formula; method; result
HfO₂ (11-1) [P2₁/c] deposited on Ag₂GeS₃ (110) [Cmc2₁], lattice match 2; r2SCAN+rVV10 with HSE06 band edges; "VBO (HfO₂ relative to Ag₂GeS₃) -2.14 eV; CBO (HfO₂ relative to Ag₂GeS₃) 1.90 eV"
ScPO₄ (100) [I4₁/amd] deposited on Ca₂SnO₄ (010) [Pbam]; r2SCAN+rVV10 with HSE06 band edges; "VBO (ScPO₄ relative to Ca₂SnO₄) -0.637 eV; CBO (ScPO₄ relative to Ca₂SnO₄) 1.60 eV"